BN (P-6m2), sheet, 3 layers | rev-vdW-DF2 | mean distance to the nearest neighbour 1.450 Å | height between the outermost atoms 6.568 Å | mean spacing of the layers 3.284 Å
AsNbS4 (Cm, no. 8), two-dimensional (2D) nanosheet, 1-layer-thick film | PBE+D3(BJ) | mean distance to the nearest neighbour 2.395 Å | height between the outermost atoms 3.282 Å | lattice constant a 3.390 Å | lattice constant b 6.058 Å
NbSSe (R3m, no. 160), two-dimensional (2D) nanosheet, 1-layer-thick film | PBE+D3(BJ) | mean distance to the nearest neighbour 2.510 Å | height between the outermost atoms 3.241 Å | lattice constant a 3.371 Å
HfCoNiSi2 (010) (C2/m, no. 12), 5.5 Å slab | r2SCAN meta-GGA | mean distance to the nearest neighbour 2.305 Å | distance between the film's outermost nuclei 4.134 Å | shortest distance between two atoms 2.149 Å